At the r2SCAN level, the (116)[1-10] symmetric tilt grain boundary in WSi<sub>2</sub> with the C11b structure (remark: not checked against measurements) shows a work of separation (W<sub>sep</sub>) of 4.26 J/m^2.

At the r2SCAN level, an O atom (bonded to 1 In, 1 Ga and 1 Zn; 2.98 Å from the defect) at an O vacancy (charge 0; the missing O was bonded to 2 In and 1 Zn; nearest metals Zn at 1.7 Å, In at 1.8 Å, In at 2.2 Å, Zn at 2.7 Å and Zn at 3.1 Å) in amorphous InGaZnO<sub>4</sub> (a-InGaZnO<sub>4</sub>) (remark: such values missed their lab check; a learned potential made the glass) shows a ¹⁷O NMR quadrupolar coupling parameter C_Q of 5.64 MHz and an EFG tensor asymmetry of 0.73.

At the ωB97M-V//r2SCAN+rVV10 level, the reaction [C6H4N3]* + HfCl4 → Cl* + [C6H4N3]HfCl3 at a full inhibitor layer of benzotriazole (bound by benzotriazole + OH* → C6H4N3* + H2O; 2.1 per nm²), less one molecule per cell, on a-SiO<sub>2</sub> with a surface OH coverage of 4.1 per nm² (simulation cell cross-section 1.45 nm²) (remark: not checked against measurements; an unconfirmed saddle; one patch of a glass that a learned potential made; the reference layer relaxed to a lower form; the slab has a lower form) shows an apparent activation energy relative to the separated reactants of 0.02 eV and an activation energy from the adsorbed state of 1.57 eV.

At the HSE06 level, N vacancy close to the Si(001)/Si<sub>3</sub>N<sub>4</sub> interface (4.3 Å deep in the a-Si<sub>3</sub>N<sub>4</sub> layer measured from interface 2, bonded to 3 Si) (remark: one site in one model; this method missed its lab check) shows a charge transition level above the Si VBM for 0 → +1, at the fixed geometry of the initial charge state of -0.27 eV, an E<sub>relax</sub> after vertical transition (0 → +1) of 0.88 eV and a total mass-weighted displacement, +1/0 of 3.3 amu^½ Å.